With a learned potential, on a structure that the potential relaxed and DFT didn't, we obtain for Sc3ReN4 (P2/c) an equilibrium volume V0 from ML force field relaxation only (no DFT relaxation) of 10.61 Å³ per atom, an E_f (MLIP energy and geometry, not DFT-relaxed) of -1.512 eV atom⁻¹ and a MLP-predicted formation energy with respect to competing phases for a structure relaxed by the MLP only, without DFT of 88 meV atom⁻¹.